DFT results

1. Fe2Pd6Au in Fmmm, FM spin arrangement: DFT-PBEsol formation energy -0.07 eV/atom
2. TaCo3 in Pmmn: EAM (force field) bulk modulus 226 GPa
3. Sn2Cd2S3Se in P4/mmm: DFT-PBEsol formation energy -0.45 eV/atom
4. Sc3N in R-3c: DFT-r2SCAN volume 18.2 Å³/atom
5. Ca4H6BrCl in C2/m, -1.5% uniaxial strain along [010]: DFT-HSE06 computed band gap 2.59 eV
6. NaLi2AcP2 in P-3m1: SCAN computed band gap 1.22 eV
7. AgFeRh4Al2 in P4/mmm: DFT-PBEsol (remark: without LO-TO splitting) highest zone-center phonon 328 cm-1
8. CSi4 in I41/amd: DFT (LDA) density of states within about 0.2 eV of the Fermi level 0.099 states/eV per atom
9. Zr3Si in Pmmn: MACE-MPA-0 (machine-learned potential) volume 19.7 Å³/atom
10. K4HClBr2 in P2/m: r2SCAN-L (remark: doubtful) hole mass (harmonic mean over directions) 5.437 m_e
11. Ba2HfOS3 in Immm, -1% biaxial strain in the (001) plane: DFT-PBEsol energy relative to the unstrained cell 3.260 meV/atom, mean in-plane stress, positive in tension -2.181 GPa
12. Rb2Na2AuBr2Cl in P2/m: PET-OMat-S (machine-learned potential) formation energy -1.37 eV/atom